Calculated properties

r2SCAN run on Hf2 In1 Pt9 [P4/mmm, no. 123] finished: reflectivity (450 nm) = 61 %, reflectivity (550 nm) = 61 %, reflectivity (633 nm) = 60 %, reflectivity (650 nm) = 59 %
r2SCAN run on Ag7 La1 Zn5 [Imm2, no. 44] finished: reflectivity (450 nm) = 64 %, reflectivity (550 nm) = 72 %, reflectivity (633 nm) = 76 %, reflectivity (650 nm) = 76 %
r2SCAN run on Mg3 Pt2 Rh1 [P4/mmm, no. 123] finished: reflectivity (450 nm) = 57 %, reflectivity (550 nm) = 66 %, reflectivity (633 nm) = 73 %, reflectivity (650 nm) = 74 %
r2SCAN run on Al9 Ir3 Y2 [Cmcm, no. 63] finished: reflectivity (450 nm) = 48 %, reflectivity (550 nm) = 48 %, reflectivity (633 nm) = 44 %, reflectivity (650 nm) = 44 %
r2SCAN run on V2H [I41/amd] finished: reflectivity (450 nm) = 56 %, reflectivity (550 nm) = 55 %, reflectivity (633 nm) = 55 %, reflectivity (650 nm) = 55 %
r2SCAN+rVV10 run on Ag4 Sb3 Se8 [R-3m, no. 166] finished: reflectivity (450 nm) = 41 %, reflectivity (550 nm) = 36 %, reflectivity (633 nm) = 34 %, reflectivity (650 nm) = 34 %
r2SCAN run on Rh4 Sc2 Zn1 Zr1 [R-3m, no. 166] finished: reflectivity (450 nm) = 39 %, reflectivity (550 nm) = 39 %, reflectivity (633 nm) = 49 %, reflectivity (650 nm) = 50 %
r2SCAN run on La1 Mg11 [I41/amd, no. 141] finished: reflectivity (450 nm) = 77 %, reflectivity (550 nm) = 74 %, reflectivity (633 nm) = 78 %, reflectivity (650 nm) = 78 %
r2SCAN run on Ge1 Rh2 Ti1 [I4/mmm, no. 139] finished: reflectivity (450 nm) = 56 %, reflectivity (550 nm) = 52 %, reflectivity (633 nm) = 53 %, reflectivity (650 nm) = 52 %
r2SCAN run on Au1 In1 Y1 [P-62m, no. 189] finished: reflectivity (450 nm) = 49 %, reflectivity (550 nm) = 56 %, reflectivity (633 nm) = 55 %, reflectivity (650 nm) = 55 %
r2SCAN run on Al1 Co1 Ta1 [P-62m, no. 189] finished: reflectivity (450 nm) = 55 %, reflectivity (550 nm) = 54 %, reflectivity (633 nm) = 57 %, reflectivity (650 nm) = 59 %
r2SCAN run on Co1 Ga3 Sc8 [P63mc, no. 186] finished: reflectivity (450 nm) = 51 %, reflectivity (550 nm) = 52 %, reflectivity (633 nm) = 52 %, reflectivity (650 nm) = 52 %